First-principles data

MgZn4O5 (I-4m2)
functional: DFT-PBEsol
remark: without LO-TO splitting
highest zone-center phonon: 602 cm-1

WMo2Se2Te4 (P-6m2)
functional: DFT-HSE06
computed smallest direct gap: 0.946 eV

YZrB4 (Immm)
functional: DFT-PBEsol
longitudinal speed of sound in a polycrystal: 9.206 km/s
transverse speed of sound in a polycrystal: 5.989 km/s
elastic Debye temperature: 882.2 K

Cd3Hg2Se3Te2 (Cm)
functional: DFT-r2SCAN
formation energy: -0.50 eV/atom

AlB4N4P (R3m), under +1.2% shear between [11-20] and [1-100]
functional: DFT-HSE06
remark: doubtful
computed smallest direct gap: 2.243 eV

Ga2AlTe3 (C2/m), +2.4% uniaxial strain along [010]
functional: r2SCAN0
computed band gap: 2.50 eV

MgTlSbCl6 (P312)
functional: DFT (LDA)
remark: doubtful: it relaxed to a cell whose proportions differ from the given one's by over 8%
formation energy: -1.43 eV/atom

CaNiRuSi2 (I-4m2)
functional: MACE-MPA-0 (machine-learned potential)
shear modulus (Hill average): 56.44 GPa
Young's modulus (Hill average): 144.3 GPa
elastic constant C11: 180.9 GPa
elastic constant C12: 69.27 GPa
elastic constant C13: 78.16 GPa
elastic constant C33: 162.3 GPa

Pd8TeS (P-4)
functional: r2SCAN+SOC
volume: 16.0 Å³/atom

InGa2TeSe2 (P3m1), +1.2% biaxial strain in the (0001) plane
functional: MACE-MPA-0+D3(BJ) (machine-learned potential)
remark: without LO-TO splitting
highest zone-center phonon: 265 cm-1

Ba3HfZrTiO9 (P3m1)
functional: MGGAC
remark: doubtful
hole mass (harmonic mean over directions): 1.264 m_e

Zr4SiC2P (P-6m2)
functional: PET-OMAD-S (machine-learned potential)
remark: without LO-TO splitting
highest zone-center phonon: 540 cm-1

FePt2Sb (I4/mmm), fixed FeRh2Sb cell
functional: DFT-r2SCAN
lowest optical phonon at the zone centre (negative if imaginary): 66.99 cm⁻¹

Y6InBiO2 (Fm-3m)
functional: AM05
density of states within about 0.4 eV of the Fermi level: 0.855 states/eV per atom

WGe2 (I4/mmm), +0.75% [100] uniaxial strain
functional: DFT-PBEsol
volume: 15.0 Å³/atom

In2Ga2N3Sb (R3m)
functional: PET-OMAD-S (machine-learned potential)
formation energy: 0.05 eV/atom

PtCuAl (Ama2)
functional: r2SCAN+SOC
formation energy: -0.60 eV/atom

Zn3Ag (Cmmm), on the lattice of Cd3Ag
functional: PET-OMat-S (machine-learned potential)
remark: without LO-TO splitting
highest zone-center phonon: 71 cm-1

OsTlCl6 (R-3m)
functional: HSE12
largest spin moment on one atom: 2.204 μB

Zr2TiS6 (C2/m)
functional: DFT-r2SCAN
computed band gap: 0.73 eV

Li2AgAsS4 (I-42m), +1.5% (100) biaxial strain
functional: DFT-PBEsol
volume: 20.5 Å³/atom

LaTe2 (P21/c)
functional: DFT-PBEsol
remark: without LO-TO splitting
highest zone-center phonon: 153 cm-1

MoPt2 (I4/mmm), fixed TaPt2 cell
functional: DFT-PBEsol
mean Fermi velocity: 2.196 10⁵ m/s
Drude plasma energy (mean over directions): 2.500 eV
Drude plasma energy (in the basal plane): 2.703 eV
Drude plasma energy (along c): 2.035 eV
resistivity times mean free path, ρλ (mean over directions): 27.86 10⁻¹⁶ Ω m²
resistivity times mean free path, ρλ (in the basal plane): 25.25 10⁻¹⁶ Ω m²

Cu2TeI6 (R-3)
functional: rVV10
remark: doubtful
hole mass (harmonic mean over directions): 0.483 m_e